gas-phase dissociation AlMe(NMe2) → Al(NMe2) + CH3 by CCSD(T)//ωB97X-D3(BJ) (remark: not checked against measurements) -> bond dissociation energy at 0 K 1.63 eV